First-principles data

ωB97M-V//r2SCAN+rVV10 predicts that the etch reaction 1/2 Ga2O3(s) + 3 H(Me2amd)(g) → Ga(Me2amd)3(g) + 1.5 H2O(g) (Me2amd = N,N'-dimethylacetamidinate) of bulk Ga2O3 (space group C2/m) (remark: only r2SCAN+rVV10 has a lab check's verdict) has an overall reaction energy per atom removed of 1.35 eV.

r2SCAN+rVV10 gives the reaction CF3C2H4SH → C3H4F3S* + H* (by S-H scission, opening one of the surface's Si-O bonds) on amorphous SiO2 with a methylated surface, used as a model of SiOCH, having 2.8 Si-CH3 and 1.4 OH per square nanometer (slab cell with a surface area of 1.45 nm²) (remark: one patch of a glass that a learned potential made; the slab may have a lower form) a H-O distance at the transition state (a bond that the reaction forms) of 1.30 Å, a S-Si distance at the transition state (a bond that the reaction forms) of 2.35 Å, a S-H distance at the transition state (a bond that the reaction breaks) of 1.55 Å, a O-Si distance at the transition state (a bond that the reaction breaks) of 1.87 Å and a lower bound on the transition state's imaginary frequency of 951 cm-1.

transition-state theory on optB88-vdW//r2SCAN+rVV10 gives the reaction O-H* + HfCp2Me2 → O-Hf(C5H5)2Me* + CH4 (HfCp2Me2 = bis(cyclopentadienyl)dimethylhafnium) at a full inhibitor layer of acetic acid (bound by AcOH + OH* → C2H3O2* + H2O; 6.7 per nm²), less one molecule per cell, on non-crystalline HfO2 with 6.7 surface OH groups per square nanometer (surface cell area 1.19 nm², p = 10 Pa) (remark: not checked against measurements; a surface atom is drawn up, over an unknown barrier; one patch of a glass that a learned potential made; with estimated vibrations) a Arrhenius activation energy of desorption of the gaseous product (250 °C) of 0.20 eV and a log10 of the rate constant of desorption of the gaseous product in s⁻¹ (250 °C) of 11.0.

r2SCAN ΔSCF on r2SCAN+rVV10 geometries predicts that a Mo atom (in F4H2MoN; bonded to 4 F and N, and to N of the surface) of the adsorbed product of the step N-MoF5* + NH3 → N-MoF4(NH2)* + HF (earlier: MoF6 binds at N-H and loses F as HF) on (0001) face of beta-Si3N4 bearing 6.0 NH2 and 6.0 NH species per square nanometre (coverage = 0.67/nm2) (remark: not checked against measurements; the product may have lower forms; functionals disagree widely; less sure for a transition metal in a compound) has an initial-state part of the Mo 3d5/2 shift (relative to Mo bonded to 6 F in gaseous MoF6) of -5.55 eV.

HSE06 (relaxed in HSE06) predicts that oxygen interstitial (O_i) in low-density amorphous InGaZnO4, density 5.24 g/cc (at a site where it rests at charge 0 as a peroxide ion, with O bonded to Ga at 1.93 Å, In at 2.14 Å, and O bonded to In at 2.24 Å, Zn at 2.31 Å, In at 2.31 Å, Fermi level at the conduction band minimum, against ½O2) (remark: a learned potential made the glass; not checked against measurements, and a related check on crystals missed; one site in one model) has a formation energy (charge 0) of 1.01 eV, a formation energy (charge -1) of 0.48 eV and a formation energy (charge -2) of -0.59 eV.

optB88-vdW//r2SCAN+rVV10 predicts that the reaction Ru(chd)(CO)3 → RuC9H8O3* (in which its C bonds to the surface's N; Ru(chd)(CO)3 = tricarbonyl(1,3-cyclohexadiene)ruthenium) on bare TiN(100) (1.16 nm² cell) (remark: not checked against measurements) has a reaction energy (from the separated reactants to the adsorbed products) of -1.19 eV.

HSE06-D3(BJ)//r2SCAN+rVV10 gives the etch step *GeF + *O + HF(g) + H2O(g) → *GeF-F + *O-H + H2O(g) (HF splitting its H-F bond over GeF and O, with H2O as the proton's relay) on fluorine-terminated (110) face of rutile GeO2 with 5.6 bridging and 5.6 singly coordinated F per nm² (A = 1.07 nm² per surface cell) (remark: not checked against measurements; sensitive to the slab's thickness) a co-adsorption energy of both molecules before reaction (negative if bound) of -0.82 eV.

rev-vdW-DF2 gives cyclo[C(O)CCHCH2CCHCHCH2]* → cyclo[CCCH2CHCHCCH2CH]* + O* on Rh(211) (remark: this method missed its lab check) an activation barrier from the adsorbed reactant of 0.71 eV.

HSE06-D3(BJ)//r2SCAN+rVV10 predicts that the reaction O-H* + MoCl5 → O-MoCl4* + HCl at a full inhibitor layer of isopropanol (bound by iPrOH + OH* → C3H7O* + H2O; 3.6 per nm²), less one molecule per cell, on non-crystalline Al2O3 with 7.2 surface OH groups per square nanometer (slab cell with a surface area of 1.11 nm²) (remark: not checked against measurements; one patch of a glass that a learned potential made; the slab has a lower form) has a transition-state energy (relative to the separated reactants) of -0.30 eV, an activation barrier (from the adsorbed state) of 0.71 eV, a shift of the transition-state energy by the inhibitor (inhibited less uninhibited surface, each at its best site) of 1.15 eV, a reaction energy (from the separated reactants to the adsorbed products) of -1.25 eV and a reaction energy (from the separated reactants to the separated products) of -1.04 eV.

optB88-vdW//rev-vdW-DF2 gives an adlayer of CuCp on Cu(111) (lateral cell area: 0.9 nm²) (remark: not checked against measurements) a mean formation energy per adsorbate (1.1 per nm², against Cu(s), CH4(g) and H2(g)) of 5.76 eV, a mean formation energy per adsorbate (3.3 per nm², against Cu(s), CH4(g) and H2(g)) of 5.60 eV and a mean formation energy per adsorbate (4.4 per nm², against Cu(s), CH4(g) and H2(g)) of 5.80 eV.

transition-state theory on PBEsol with r2SCAN+rVV10's prefactor gives a single Ti_ad on bare, dimerized Si(100) (buckled, p(2×2)) (remark: the same calculation in r2SCAN+rVV10 missed its lab check on barriers; assumes that the spin changes freely along the path) a rate per path of hopping in the easiest direction (25 °C) of 3.2e-18 s⁻¹, a rate per path of hopping in the easiest direction (100 °C) of 4.3e-12 s⁻¹, a rate per path of hopping in the easiest direction (250 °C) of 4.1e-05 s⁻¹ and a rate per path of hopping in the easiest direction (400 °C) of 0.31 s⁻¹.

rev-vdW-DF2 gives cleavage of hydrogen from surface-bound AlHCl, with AlCl and H both staying adsorbed, on Al3Ti(110) terminated by aluminum a Al-H distance in the transition state (breaking bond) of 2.50 Å, a magnitude of the transition state's imaginary frequency (rigid slab) of 357 cm-1, a net Bader charge on the adsorbate in the transition state of -0.97 e and a zero-point correction to the forward barrier of -0.06 eV.

RPBE//r2SCAN+rVV10 gives the etch reaction PbF2(s) + CH4(g) → PbF(CH3)(g) + HF(g) of bulk PbF2 (space group Fm-3m) (remark: only r2SCAN+rVV10 has a lab check's verdict) an overall reaction energy per atom removed of 2.99 eV.

optB88-vdW//rev-vdW-DF2 gives the elementary step COOH* + * → CO2* + H* on θ-CuAl2(001) with Al termination (remark: the same calculation in rev-vdW-DF2 missed its lab check) an activation barrier from the adsorbed reactant of 0.83 eV.

ωB97X-D3(BJ) gives the transition state for the gas-phase ligand-exchange reaction WF6 + TiCl4 → WClF5 + TiCl3F (singlet pathway, elementary step 1 of 2) a magnitude of the imaginary frequency of 90 cm-1 and a total Hirshfeld charge on the first reactant's atoms of 0.04 e.

transition-state theory on r2SCAN+rVV10 predicts that the reaction HfCl4 → HfCl3* + Cl* (dissociative adsorption) on Ru(0001), with a quarter layer of O in hcp hollows (2×2) (1.01 nm² cell) (remark: this method missed its lab check on barriers) has a log10 of the rate constant of crossing the barrier in s⁻¹ (from the adsorbed state, 100 °C) of 7.7, a log10 of the rate constant of crossing the barrier in s⁻¹ (from the adsorbed state, 200 °C) of 8.7, a log10 of the rate constant of crossing the barrier in s⁻¹ (from the adsorbed state, 300 °C) of 9.4 and a log10 of the rate constant of crossing the barrier in s⁻¹ (from the adsorbed state, 400 °C) of 9.9.